Relaxed structures from a DFT study of the reaction In-O-H* + Sn(NMe2)4 → In-O-Sn(NMe2)3* + HNMe2 (next cycle's ligand exchange; following O-H* + InMe3 → O-InMe2* + CH4 and then O-InMe2* + H2O → O-InMe(OH)* + CH4 and then O-InMe(OH)* + H2O → O-In(OH)2* + CH4; the grafted In is bonded to one O and one OH of the surface) on α-cristobalite SiO2(101) with 4.9 single silanols per nm²

They can include metastable forms, forms that only their symmetry keeps from distorting, and reference structures, such as a clean host or a free molecule. Many lattices were held, and may come from another functional. Learned potentials proposed many of the starting structures, and made any amorphous part.

A slab (6 C, 34 H, 1 In, 3 N, 66 O, 32 Si and 1 Sn atoms), relaxed in r2SCAN+rVV10 with the first 40 atoms held:
143
Lattice="12.8567 0 0 -2.0524 12.6918 0 0 0 27.5" pbc="T T F"
H 7.08 2.814 6
H 3.353 5.987 6
H -0.375 9.16 6
H 8.755 12.333 6
H 1.73 0.184 6.474
H 10.859 3.357 6.474
H 7.132 6.53 6.474
H 3.405 9.703 6.474
O 5.86 1.102 7.332
O 2.133 4.275 7.332
O 11.262 7.448 7.332
O 7.535 10.621 7.332
Si 6.589 2.542 7.355
Si 2.862 5.715 7.355
Si -0.866 8.888 7.355
Si 8.264 12.061 7.355
Si 2.254 0.294 7.843
O 9.266 0.518 7.774
Si 11.383 3.467 7.843
O 5.539 3.691 7.774
Si 7.656 6.64 7.843
O 1.812 6.864 7.774
Si 3.929 9.813 7.843
O 10.942 10.037 7.774
O 0 2.816 7.898
O 9.129 5.989 7.898
O 5.402 9.162 7.898
O 1.675 12.335 7.898
Si 5.232 0.017 8.345
O 2.383 1.84 8.29
Si 1.505 3.19 8.345
O 11.512 5.013 8.29
Si 10.634 6.363 8.345
O 7.785 8.186 8.29
Si 6.907 9.536 8.345
O 4.058 11.358 8.29
O 7.806 2.577 8.414
O 4.078 5.75 8.414
O 0.351 8.923 8.414
O 9.48 12.096 8.414
Si 9.109 1.72 8.849
Si 10.775 11.238 8.847
O 10.408 2.678 8.865
Si 5.375 4.89 8.854
O 6.68 5.846 8.866
Si 1.651 8.065 8.85
O 2.955 9.019 8.867
O -0.774 12.187 8.868
O 5.262 0.683 9.819
O 1.56 3.827 9.825
O 10.654 6.996 9.832
O 6.92 10.158 9.836
O 8.955 1.131 10.349
O 5.166 4.3 10.343
O 1.463 7.471 10.342
O 10.513 10.66 10.33
O 1.831 11.626 11.143
O 0.146 2.125 11.225
Si 4.606 0.376 11.261
Si 0.923 3.546 11.274
O 9.227 5.332 11.27
Si 10.017 6.744 11.292
O 5.535 8.473 11.309
Si 6.324 9.884 11.306
O -0.106 4.745 11.619
O 3.578 1.545 11.681
O 9.013 7.948 11.668
O 5.299 11.081 11.691
Si -1.742 10.826 11.821
Si 9.475 1.358 11.867
Si 5.686 4.471 11.868
Si 1.976 7.674 11.864
O -0.277 10.161 11.864
O 7.161 3.833 12.035
O 10.938 0.732 12.126
O 3.44 7.037 12.09
O 9.576 2.92 12.244
O -1.591 12.384 12.226
O 5.816 6.028 12.268
O 2.101 9.234 12.255
Si 1.227 10.61 12.27
O 5.795 0.4 12.373
Si 12.498 1.075 12.36
O 2.073 3.557 12.408
Si 8.679 4.262 12.362
O 11.199 6.728 12.399
Si 4.986 7.406 12.412
O 7.51 9.94 12.402
Si 5.091 12.295 12.726
O 8.417 0.579 12.822
Si 3.383 2.689 12.822
O 4.671 3.675 12.845
Si -0.33 5.878 12.75
O 0.927 6.9 12.836
Si 8.835 9.093 12.806
O 10.127 10.063 12.85
O 1.297 11.318 13.687
O -0.113 1.747 13.828
O 8.755 4.885 13.859
O 5.274 7.971 13.896
H 0.804 1.717 14.148
O -0.6 5.171 14.195
H 9.622 5.151 14.186
O 4.777 11.697 14.24
O 3.029 2.079 14.272
H -0.377 4.234 14.261
O 8.661 8.473 14.293
H 7.835 7.999 14.446
H 4.663 8.571 14.41
H 5.245 10.9 14.532
H 2.376 5.884 14.682
H 3.626 1.476 14.785
H 0.556 8.77 14.954
In 2.641 11.207 15.178
H 4.018 6.185 15.292
H -0.467 10.144 15.39
O 3.85 9.508 15.458
C 3.023 5.826 15.567
H 3.114 4.767 15.846
C 0.168 9.351 15.797
O 4.566 0.431 15.857
H 5.432 0.831 15.985
H 0.425 6.179 16.329
H -0.448 8.693 16.422
N 1.281 9.933 16.582
N 2.503 6.568 16.715
Sn 2.872 8.54 16.873
C 1.178 6.113 17.126
H 1.245 5.06 17.43
H 0.131 11.484 17.425
C 0.759 10.649 17.754
H 0.825 6.683 17.993
H 3.957 10.979 18.238
H 0.154 9.99 18.389
H 1.577 11.051 18.354
H 5.427 10.068 18.62
N 3.603 8.952 18.708
C 4.36 10.18 18.871
H 3.551 6.95 19.344
H 5.176 7.658 19.357
C 4.11 7.869 19.534
H 4.295 10.525 19.912
H 3.995 8.127 20.596

A slab (6 C, 34 H, 1 In, 3 N, 66 O, 32 Si and 1 Sn atoms), relaxed in r2SCAN+rVV10 with the first 40 atoms held:
143
Lattice="12.8567 0 0 -2.0524 12.6918 0 0 0 27.5" pbc="T T F"
H 7.08 2.814 6
H 3.353 5.987 6
H -0.375 9.16 6
H 8.755 12.333 6
H 1.73 0.184 6.474
H 10.859 3.357 6.474
H 7.132 6.53 6.474
H 3.405 9.703 6.474
O 5.86 1.102 7.332
O 2.133 4.275 7.332
O 11.262 7.448 7.332
O 7.535 10.621 7.332
Si 6.589 2.542 7.355
Si 2.862 5.715 7.355
Si -0.866 8.888 7.355
Si 8.264 12.061 7.355
Si 2.254 0.294 7.843
O 9.266 0.518 7.774
Si 11.383 3.467 7.843
O 5.539 3.691 7.774
Si 7.656 6.64 7.843
O 1.812 6.864 7.774
Si 3.929 9.813 7.843
O 10.942 10.037 7.774
O 0 2.816 7.898
O 9.129 5.989 7.898
O 5.402 9.162 7.898
O 1.675 12.335 7.898
Si 5.232 0.017 8.345
O 2.383 1.84 8.29
Si 1.505 3.19 8.345
O 11.512 5.013 8.29
Si 10.634 6.363 8.345
O 7.785 8.186 8.29
Si 6.907 9.536 8.345
O 4.058 11.358 8.29
O 7.806 2.577 8.414
O 4.078 5.75 8.414
O 0.351 8.923 8.414
O 9.48 12.096 8.414
Si 9.108 1.72 8.85
Si 10.775 11.238 8.847
O 10.408 2.678 8.865
Si 5.375 4.89 8.854
O 6.68 5.846 8.866
Si 1.651 8.065 8.85
O 2.955 9.019 8.867
O -0.774 12.188 8.867
O 5.263 0.684 9.818
O 1.561 3.826 9.825
O 10.653 6.995 9.832
O 6.921 10.155 9.838
O 8.953 1.13 10.348
O 5.165 4.303 10.344
O 1.461 7.471 10.342
O 10.514 10.66 10.329
O 1.831 11.625 11.138
O 0.142 2.125 11.222
Si 4.605 0.376 11.26
Si 0.921 3.546 11.273
O 9.223 5.332 11.268
Si 10.015 6.743 11.291
O 5.532 8.473 11.313
Si 6.323 9.882 11.308
O -0.107 4.746 11.615
O 3.577 1.544 11.68
O 9.012 7.949 11.667
O 5.3 11.082 11.69
Si -1.742 10.828 11.821
Si 9.472 1.357 11.867
Si 5.682 4.473 11.87
Si 1.972 7.674 11.863
O -0.277 10.163 11.866
O 7.157 3.836 12.039
O 10.935 0.732 12.125
O 3.436 7.036 12.09
O 9.572 2.919 12.243
O -1.592 12.386 12.224
O 5.81 6.03 12.275
O 2.1 9.234 12.255
Si 1.228 10.612 12.267
O 5.793 0.397 12.373
Si 12.495 1.076 12.358
O 2.069 3.554 12.409
Si 8.677 4.263 12.361
O 11.196 6.726 12.4
Si 4.98 7.408 12.416
O 7.508 9.938 12.406
Si -0.333 5.876 12.749
Si 5.089 12.294 12.726
O 8.414 0.578 12.823
Si 3.38 2.687 12.822
O 4.667 3.675 12.845
O 0.922 6.901 12.835
Si 8.836 9.093 12.807
O 10.126 10.065 12.849
O 1.304 11.323 13.682
O -0.117 1.749 13.826
O 8.759 4.886 13.858
O 5.263 7.972 13.901
H 0.8 1.718 14.147
H 9.628 5.145 14.184
O -0.6 5.166 14.192
O 4.773 11.691 14.238
O 3.027 2.077 14.272
H -0.38 4.228 14.255
O 8.672 8.473 14.294
H 4.661 8.572 14.422
H 7.853 7.989 14.454
H 5.26 10.91 14.539
H 2.355 5.884 14.653
H 3.623 1.473 14.784
H 0.546 8.757 14.916
In 2.636 11.198 15.183
H 4.002 6.142 15.271
H -0.486 10.126 15.348
C 2.999 5.802 15.538
O 3.857 9.513 15.5
H 3.066 4.739 15.805
C 0.15 9.335 15.758
O 4.56 0.424 15.86
H 5.426 0.823 15.995
H 0.413 6.167 16.315
H -0.468 8.672 16.376
N 1.255 9.919 16.55
N 2.495 6.541 16.694
Sn 2.851 8.515 16.865
C 1.169 6.095 17.109
H 1.23 5.041 17.413
H 0.061 11.431 17.404
C 0.727 10.622 17.726
H 0.822 6.666 17.978
H 4.163 10.816 18.266
H 1.54 11.066 18.303
H 0.156 9.949 18.379
N 3.677 8.811 18.665
C 4.084 10.124 19.111
H 3.313 6.853 19.31
H 5.074 10.08 19.588
C 3.572 7.831 19.724
H 3.385 10.56 19.845
H 4.536 7.73 20.245
H 2.817 8.104 20.478

A slab (6 C, 34 H, 1 In, 3 N, 66 O, 32 Si and 1 Sn atoms), relaxed in r2SCAN+rVV10 with the first 40 atoms held:
143
Lattice="12.8567 0 0 -2.0524 12.6918 0 0 0 27.5" pbc="T T F"
H 7.08 2.814 6
H 3.353 5.987 6
H -0.375 9.16 6
H 8.755 12.333 6
H 1.73 0.184 6.474
H 10.859 3.357 6.474
H 7.132 6.53 6.474
H 3.405 9.703 6.474
O 5.86 1.102 7.332
O 2.133 4.275 7.332
O 11.262 7.448 7.332
O 7.535 10.621 7.332
Si 6.589 2.542 7.355
Si 2.862 5.715 7.355
Si -0.866 8.888 7.355
Si 8.264 12.061 7.355
Si 2.254 0.294 7.843
O 9.266 0.518 7.774
Si 11.383 3.467 7.843
O 5.539 3.691 7.774
Si 7.656 6.64 7.843
O 1.812 6.864 7.774
Si 3.929 9.813 7.843
O 10.942 10.037 7.774
O 0 2.816 7.898
O 9.129 5.989 7.898
O 5.402 9.162 7.898
O 1.675 12.335 7.898
Si 5.232 0.017 8.345
O 2.383 1.84 8.29
Si 1.505 3.19 8.345
O 11.512 5.013 8.29
Si 10.634 6.363 8.345
O 7.785 8.186 8.29
Si 6.907 9.536 8.345
O 4.058 11.358 8.29
O 7.806 2.577 8.414
O 4.078 5.75 8.414
O 0.351 8.923 8.414
O 9.48 12.096 8.414
Si 9.109 1.721 8.849
Si 1.651 8.065 8.85
Si 10.775 11.238 8.848
O 10.408 2.679 8.866
Si 5.375 4.89 8.854
O 6.68 5.846 8.866
O 2.955 9.02 8.867
O -0.774 12.188 8.868
O 5.257 0.676 9.822
O 1.558 3.83 9.824
O 10.653 6.999 9.831
O 6.922 10.158 9.836
O 8.957 1.133 10.349
O 5.169 4.297 10.342
O 1.465 7.468 10.34
O 10.521 10.661 10.332
O 0.152 2.125 11.225
O 1.827 11.631 11.174
Si 4.604 0.381 11.268
Si 0.921 3.55 11.274
O 9.223 5.338 11.267
Si 10.015 6.749 11.29
O 5.528 8.483 11.313
Si 6.321 9.891 11.305
O -0.115 4.742 11.621
O 3.58 1.554 11.683
O 9.011 7.954 11.666
O 5.301 11.094 11.685
Si -1.74 10.829 11.827
Si 9.479 1.364 11.865
Si 5.69 4.475 11.866
Si 1.975 7.669 11.863
O -0.276 10.161 11.885
O 7.163 3.834 12.037
O 10.941 0.737 12.127
O 3.441 7.033 12.093
O 9.581 2.926 12.24
O -1.589 12.387 12.231
O 5.823 6.035 12.255
O 2.104 9.228 12.255
Si 1.23 10.602 12.293
O 5.797 0.41 12.376
Si 12.502 1.079 12.362
O 2.073 3.568 12.406
Si 8.681 4.267 12.36
O 11.196 6.732 12.398
Si 4.987 7.407 12.411
O 7.505 9.945 12.404
Si 5.095 12.306 12.722
O 8.421 0.589 12.823
Si 3.383 2.702 12.821
O 4.673 3.685 12.845
Si -0.334 5.879 12.751
O 0.925 6.895 12.831
Si 8.831 9.098 12.806
O 10.122 10.069 12.852
O 1.304 11.282 13.724
O -0.112 1.752 13.83
O 8.761 4.887 13.858
O 5.273 7.96 13.899
H 0.806 1.729 14.147
O -0.606 5.177 14.198
H 9.627 5.16 14.181
O 4.787 11.7 14.235
O 3.027 2.093 14.272
H -0.394 4.237 14.262
O 8.654 8.475 14.291
H 7.83 7.994 14.437
H 4.678 8.562 14.425
H 5.261 10.906 14.524
H 3.627 1.491 14.784
H 3.15 6.625 14.761
H 0.676 8.725 15.055
In 2.676 11.221 15.194
H 1.623 5.901 15.319
H 3.164 5.045 15.548
O 3.897 9.527 15.493
H -0.42 10.046 15.469
C 2.687 6.035 15.555
O 4.558 0.453 15.836
C 0.261 9.3 15.889
H 5.408 0.86 16.028
H -0.315 8.62 16.53
N 1.343 9.962 16.649
N 2.909 6.657 16.855
Sn 3 8.664 17.008
H 0.173 11.546 17.402
H 1.207 5.787 17.821
H 5.705 9.609 17.768
C 0.798 10.728 17.778
C 2.295 5.911 17.941
H 2.736 4.906 17.98
H 0.178 10.099 18.43
H 1.612 11.16 18.364
C 5.292 9.349 18.746
N 3.836 9.392 18.71
H 2.485 6.394 18.905
H 5.692 8.365 19.041
H 5.66 10.087 19.471
H 2.159 9.054 19.94
C 3.252 9.039 19.992
H 3.564 8.048 20.362
H 3.555 9.775 20.75

A slab (6 C, 34 H, 1 In, 3 N, 66 O, 32 Si and 1 Sn atoms), relaxed in r2SCAN+rVV10 with the first 40 atoms held:
143
Lattice="12.8567 0 0 -2.0524 12.6918 0 0 0 27.5" pbc="T T F"
H 7.08 2.814 6
H 3.353 5.987 6
H -0.375 9.16 6
H 8.755 12.333 6
H 1.73 0.184 6.474
H 10.859 3.357 6.474
H 7.132 6.53 6.474
H 3.405 9.703 6.474
O 5.86 1.102 7.332
O 2.133 4.275 7.332
O 11.262 7.448 7.332
O 7.535 10.621 7.332
Si 6.589 2.542 7.355
Si 2.862 5.715 7.355
Si -0.866 8.888 7.355
Si 8.264 12.061 7.355
Si 2.254 0.294 7.843
O 9.266 0.518 7.774
Si 11.383 3.467 7.843
O 5.539 3.691 7.774
Si 7.656 6.64 7.843
O 1.812 6.864 7.774
Si 3.929 9.813 7.843
O 10.942 10.037 7.774
O 0 2.816 7.898
O 9.129 5.989 7.898
O 5.402 9.162 7.898
O 1.675 12.335 7.898
Si 5.232 0.017 8.345
O 2.383 1.84 8.29
Si 1.505 3.19 8.345
O 11.512 5.013 8.29
Si 10.634 6.363 8.345
O 7.785 8.186 8.29
Si 6.907 9.536 8.345
O 4.058 11.358 8.29
O 7.806 2.577 8.414
O 4.078 5.75 8.414
O 0.351 8.923 8.414
O 9.48 12.096 8.414
Si 9.109 1.721 8.849
Si 10.775 11.238 8.847
O 10.408 2.679 8.866
Si 5.375 4.89 8.853
O 6.68 5.846 8.867
Si 1.652 8.065 8.851
O 2.955 9.02 8.868
O -0.774 12.188 8.868
O 5.261 0.682 9.819
O 1.56 3.828 9.825
O 10.654 6.997 9.832
O 6.92 10.161 9.835
O 8.956 1.131 10.348
O 5.166 4.298 10.342
O 1.467 7.47 10.343
O 10.516 10.661 10.331
O 0.146 2.13 11.228
O 1.825 11.634 11.156
Si 4.604 0.382 11.263
Si 0.922 3.552 11.275
O 9.223 5.34 11.274
Si 10.016 6.751 11.292
O 5.531 8.482 11.311
Si 6.321 9.892 11.305
O -0.106 4.751 11.619
O 3.579 1.554 11.68
O 9.013 7.958 11.664
O 5.297 11.091 11.689
Si -1.742 10.829 11.824
Si 9.477 1.362 11.865
Si 5.687 4.473 11.866
Si 1.978 7.676 11.865
O -0.278 10.162 11.874
O 7.161 3.832 12.035
O 10.939 0.736 12.129
O 3.443 7.041 12.098
O 9.579 2.925 12.237
O -1.59 12.388 12.226
O 5.82 6.031 12.26
O 2.104 9.237 12.252
Si 1.227 10.61 12.28
O 5.793 0.408 12.374
Si 12.499 1.079 12.362
O 2.072 3.565 12.41
Si 8.679 4.265 12.361
O 11.199 6.736 12.4
Si 4.99 7.408 12.412
O 7.507 9.951 12.4
Si 5.091 12.305 12.725
O 8.417 0.588 12.822
Si 3.383 2.698 12.822
O 4.671 3.685 12.848
Si -0.33 5.885 12.751
O 0.928 6.906 12.838
Si 8.831 9.101 12.804
O 10.124 10.068 12.852
O 1.298 11.303 13.703
O -0.112 1.748 13.832
O 8.752 4.878 13.862
O 5.288 7.963 13.898
H 0.806 1.722 14.148
O -0.599 5.181 14.197
H 9.614 5.161 14.186
O 4.782 11.707 14.24
O 3.03 2.085 14.272
H -0.373 4.245 14.266
O 8.646 8.476 14.286
H 7.805 8.027 14.437
H 4.687 8.577 14.407
H 5.251 10.911 14.531
H 2.396 5.876 14.687
H 3.627 1.481 14.782
H 0.572 8.767 14.993
In 2.655 11.207 15.185
H 4.043 6.146 15.298
O 3.882 9.518 15.457
H -0.443 10.137 15.457
C 3.042 5.806 15.573
C 0.201 9.344 15.847
O 4.566 0.433 15.856
H 3.112 4.746 15.852
H 5.429 0.839 15.993
H 0.455 6.19 16.327
H -0.401 8.681 16.481
N 1.328 9.924 16.611
N 2.535 6.56 16.719
Sn 2.927 8.529 16.871
C 1.204 6.126 17.129
H 1.256 5.076 17.448
H 0.184 11.462 17.487
C 0.829 10.633 17.798
H 0.853 6.711 17.987
H 4.102 10.928 18.207
H 0.247 9.967 18.448
H 1.659 11.043 18.377
N 3.685 8.917 18.693
H 5.511 10.017 18.77
C 4.425 10.146 18.903
H 3.584 6.915 19.316
H 5.194 7.639 19.486
C 4.113 7.838 19.563
H 4.258 10.522 19.923
H 3.897 8.089 20.611

A slab (6 C, 34 H, 1 In, 3 N, 66 O, 32 Si and 1 Sn atoms), relaxed in r2SCAN+rVV10 with the first 40 atoms held:
143
Lattice="12.8567 0 0 -2.0524 12.6918 0 0 0 27.5" pbc="T T F"
H 7.08 2.814 6
H 3.353 5.987 6
H -0.375 9.16 6
H 8.755 12.333 6
H 1.73 0.184 6.474
H 10.859 3.357 6.474
H 7.132 6.53 6.474
H 3.405 9.703 6.474
O 5.86 1.102 7.332
O 2.133 4.275 7.332
O 11.262 7.448 7.332
O 7.535 10.621 7.332
Si 6.589 2.542 7.355
Si 2.862 5.715 7.355
Si -0.866 8.888 7.355
Si 8.264 12.061 7.355
Si 2.254 0.294 7.843
O 9.266 0.518 7.774
Si 11.383 3.467 7.843
O 5.539 3.691 7.774
Si 7.656 6.64 7.843
O 1.812 6.864 7.774
Si 3.929 9.813 7.843
O 10.942 10.037 7.774
O 0 2.816 7.898
O 9.129 5.989 7.898
O 5.402 9.162 7.898
O 1.675 12.335 7.898
Si 5.232 0.017 8.345
O 2.383 1.84 8.29
Si 1.505 3.19 8.345
O 11.512 5.013 8.29
Si 10.634 6.363 8.345
O 7.785 8.186 8.29
Si 6.907 9.536 8.345
O 4.058 11.358 8.29
O 7.806 2.577 8.414
O 4.078 5.75 8.414
O 0.351 8.923 8.414
O 9.48 12.096 8.414
Si 9.111 1.722 8.846
Si 10.776 11.238 8.848
O 10.409 2.68 8.866
Si 5.375 4.89 8.852
O 6.679 5.846 8.867
Si 1.651 8.064 8.851
O 2.954 9.021 8.867
O -0.773 12.188 8.868
O 5.249 0.661 9.83
O 1.562 3.837 9.82
O 10.651 7.002 9.83
O 6.917 10.16 9.837
O 8.963 1.134 10.346
O 5.173 4.285 10.336
O 1.463 7.466 10.34
O 10.523 10.665 10.335
O 0.163 2.131 11.221
O 1.817 11.648 11.245
Si 4.602 0.394 11.284
Si 0.922 3.562 11.268
O 9.203 5.362 11.269
Si 10.011 6.764 11.291
O 5.503 8.507 11.322
Si 6.312 9.905 11.307
O -0.123 4.747 11.609
O 3.586 1.579 11.684
O 9.017 7.978 11.665
O 5.305 11.121 11.687
Si -1.743 10.837 11.832
Si 9.493 1.384 11.856
Si 5.695 4.477 11.858
Si 1.972 7.664 11.863
O -0.286 10.158 11.9
O 7.165 3.832 12.045
O 10.95 0.752 12.127
O 3.438 7.024 12.086
O 9.598 2.949 12.215
O 5.835 6.043 12.218
O -1.581 12.395 12.229
O 2.101 9.224 12.251
Si 1.216 10.588 12.333
O 5.802 0.434 12.387
Si 12.512 1.089 12.359
O 2.072 3.591 12.402
Si 8.683 4.277 12.357
O 11.19 6.735 12.4
Si 4.983 7.402 12.401
O 7.492 9.954 12.409
Si -0.34 5.878 12.746
Si 5.11 12.338 12.72
O 8.429 0.627 12.82
Si 3.381 2.728 12.82
O 4.674 3.707 12.848
O 0.922 6.89 12.83
Si 8.824 9.115 12.81
O 10.106 10.095 12.858
O -0.099 1.765 13.825
O 1.262 11.212 13.794
O 8.77 4.879 13.862
O 5.269 7.915 13.904
H 0.82 1.744 14.139
O -0.615 5.167 14.188
H 9.637 5.163 14.175
O 4.829 11.752 14.244
O 3.023 2.115 14.268
H -0.384 4.232 14.253
O 8.644 8.488 14.293
H 7.824 7.998 14.433
H 4.688 8.576 14.377
H 5.224 10.904 14.505
H 3.653 1.545 14.787
H 3.094 6.58 14.967
In 2.715 11.318 15.178
H 1.4 6.305 15.439
O 3.902 9.576 15.361
H 0.63 8.989 15.535
O 4.668 0.577 15.767
H 5.536 0.995 15.761
H 2.65 5.113 15.843
C 2.444 6.188 15.754
H -0.305 10.371 16.106
C 0.413 9.604 16.413
N 1.651 10.233 16.925
N 2.733 6.836 17.032
Sn 3.227 8.784 17.026
H -0.055 8.974 17.18
H 0.678 11.861 17.846
H 0.789 6.521 17.882
H 6.05 10.375 17.895
C 1.859 6.376 18.101
C 1.362 11.048 18.112
H 4.529 11.267 18.083
H 2.016 5.3 18.257
C 5.144 10.468 18.514
H 2.279 11.493 18.503
H 6.138 7.984 18.588
N 4.392 9.225 18.619
H 0.899 10.45 18.907
H 2.092 6.885 19.042
H 4.655 7.206 19.168
C 5.21 8.147 19.16
H 5.454 10.798 19.514
H 5.495 8.385 20.193
